[r2SCAN meta-GGA] Co3Rb8O8 in C2/m: ΔHf = -1.40 eV per atom
[r2SCAN meta-GGA] cesium calcium phosphate in P21/m: ΔHf = -2.85 eV per atom